Calculated properties

CH3C adsorbed on Si-terminated CoSi2(111) | rev-vdW-DF2 | net atoms-in-molecules (AIM) charge of the adsorbate -0.77 e | ΔΦ upon adsorption (1 adsorbate per 1.12 nm²) -0.54 eV | highest harmonic wavenumber of the adsorbate 2979 1/cm
clean Si(001)-2×1, with one Ge atom just under the site, reaction SiH2Cl2(g) → SiHCl2* + H* (dissociative adsorption) at the two atoms of one dimer (bare Si and bare Si), 2.36 nm² cell | r²SCAN+rVV10 (remark: this method missed its lab check on barriers) | activation barrier relative to the adsorbed state 0.20 eV | transition state energy with respect to the isolated reactants -0.26 eV | reverse barrier 2.14 eV | max(Ej − Ei) over all states i and later states j of the reaction path 0.20 eV
wurtzite Al0.75Sc0.25N with Ga on 8.33% of the cation sites, stress-free, one quasi-random Al32Sc12Ga4N48 cell | DFT-PBEsol (remark: the same calculation in r2SCAN+rVV10 missed its lab check) | in-plane optical dielectric constant (perpendicular to c) 5.30 | ε∞ parallel to c 5.57
amorphous mixed oxide of indium, gallium and zinc in the atomic proportions 1:3:6, H atom (neighbours Zn at 1.70 Å (which has 3 O), Zn at 1.75 Å (3 O); nearest O at 2.55 and 2.65 Å) at interstitial H (charge -1; as H on metal; nearest metals Zn at 1.7 Å, Zn at 1.7 Å, Zn at 2.9 Å, Ga at 3.0 Å and Zn at 3.3 Å) | LAK on r²SCAN geometries (remark: such values missed their lab check, which had only other elements; a learned potential made the glass; usually not the lowest form at this charge; includes a lasting rearrangement of the glass) | ²H quadrupole coupling constant C_Q 0.062 MHz | asymmetry parameter of the nuclear quadrupole interaction 0.17